Computed values

Mn at the Σ5 (210)[001] symmetric tilt grain boundary in fcc Rh, one solute atom per 0.81 nm²; r²SCAN (remark: this method missed its lab check); segregation energy at the most stable site, relative to a substitutional site in bulk Rh (negative = favorable segregation) -0.10 eV